Calculated properties

Task: estimate the r²SCAN on r²SCAN+rVV10 geometries result for one Kr atom in glassy La2Si2O7 (remark: not checked against measurements; a learned potential made the glass; in some cells a lower path may be missing, or the top is approximate, as no saddle converged, or what the saddle joins is unconfirmed, or one of the path's saddles is unconfirmed, so the barrier may be too low, or the energy may include a settling of the glass, or the gas only turns or shifts at the saddle, or counted from a lower form of the glass).
Answer: median migration energy E_m of 5 model cells (deepest site to the peak of the lowest-barrier path across the glass) 3.01 eV